Computed values

Compound & Space group & Method & Remark & Heat of formation [eV per atom] \\
\hline
monoclinic CaMg$_3$B$_{16}$ & Pm, No. 6 & DFT (PBEsol) & - & -0.18 \\
La3AgAl3Ge2 & P-62m & r²SCAN+SOC & doubtful: it includes the strain energy of another functional's geometry & -0.64 \\
Pb2Sn2Se2STe & Amm2 & rVV10 & - & -0.48 \\
rhombohedral K$_2$SrSnBr$_6$ & R3, No. 146 & mBEEF & doubtful: it includes the strain energy of another functional's geometry & -1.83 \\
orthorhombic Ge$_3$O$_4$ & Pbam, No. 55 & DFT (LDA) & doubtful: it includes the strain energy of another functional's geometry & -1.56 \\
MnPtSe4 & P2/m & MACE-MPA-0 (machine-learned potential) & doubtful: it includes the strain energy of another functional's geometry & -0.41 \\
Al₂GaInP₂Sb₂ & No. 8 & PET-OMat-S+D3(BJ) (machine-learned potential) & - & -0.16 \\
rhombohedral Sc$_7$AlN$_8$ & R-3m, No. 166 & r²SCAN+D3(BJ) & - & -2.15 \\
Cu3Si2 & R-3m & DFT (r2SCAN) & - & 0.12 \\
tetragonal BeHg$_3$Te$_4$ & I-42m, No. 121 & DFT (PBEsol) & - & -0.16 \\
Ca12SnSi3O4 & Pm & DFT (PBEsol) & - & -1.58 \\
rhombohedral LaFeAl$_2$O$_6$ & R3, No. 146 & MS-B86bl & not the ground state; doubtful: it includes the strain energy of another functional's geometry & -2.56 \\